Calculated properties

compound & space group & system & expt. & functional & remark & result \\
\hline
Be3CoTi4 & R-3m & (01-12) face & - & r2SCAN & - & surface energy σ 2.41 J m⁻² \\
Cd3Te2Br2 & P4_2/nmc & Br vacancy (VBr) & - & the study of a defect in DD-RSH-CAM (with r²SCAN+rVV10's lattice and size correction) & - & donor level below the CBM (DD-RSH-CAM) 0.52 eV; DD-RSH-CAM acceptor transition level of the defect relative to the valence band maximum 2.11 eV; ΔE between deepest V_anion level and nearest band edge (DD-RSH-CAM) 0.52 eV \\
SnMg2Se4 & P2/m & Ag at an interstitial site (Ag(i)) & - & r2SCAN & in a cell of 49 atoms, may include the filling of a band & binding energy of an extra silver atom to the host lattice 0.05 eV \\
In4GeS4 & Pa-3 & - & - & r2SCAN & - & bulk elastic modulus 33 GPa \\
Zr8CsSe9 & P-6m2 & - & - & r2SCAN & - & cell volume per atom 21.6 Å³ per atom \\
rhodium vanadate (RhVO4) & Cmcm & - & - & HSE06 & - & magnetization M 0.00 μB per atom \\
In4Sn3O12 & P-1 & - & In4Sn3O12 (rhombohedral, fluorite-related, R-3): density = 7.3 g/cm³ (theoretical (X-ray) density) & r2SCAN & - & crystallographic density D_x 7.23 g cm⁻³; ΔE vs. competing phases 39 meV per atom; energy of cohesion 4.63 eV atom⁻¹ \\
Pd7PtIn2Al2 & Pm & (100) surface & - & r2SCAN & - & surface energy σ 1.47 J m⁻² \\
Mn2TiO5 & Cmcm & - & - & HSE06 & - & cell volume per atom 11.5 Å³ per atom \\
Ca9Ir & P-3m1 & - & - & r2SCAN & the magnetic order is undecided & magnetization M 0.07 μB per atom \\
Pt2Re & P-3m1 & - & - & r2SCAN & - & cell volume per atom 15.0 Å³ per atom \\
PdCs6I4 & R-3c & - & - & r²SCAN+rVV10 & - & magnetization M 0.00 μB per atom \\
Ta2SiTe4 & P21/c & - & - & r²SCAN+rVV10 & - & crystallographic density D_x 8.22 g cm⁻³; ΔE vs. competing phases -19 meV per atom; energy of cohesion 4.95 eV atom⁻¹ \\
ZrLu3C3 & I4_132 & - & - & r2SCAN & - & crystallographic density D_x 9.35 g cm⁻³; ΔE vs. competing phases 20 meV per atom; energy of cohesion 6.55 eV atom⁻¹; D(E_F) 0.13 per eV per atom \\
Nb5TaC6 & C2/m & (131) face & - & r2SCAN & - & work function 3.61 eV \\
Ni23Ge6Se4 & Amm2 & - & - & r²SCAN+rVV10 & - & Fermi-level spin polarization magnitude 1 % \\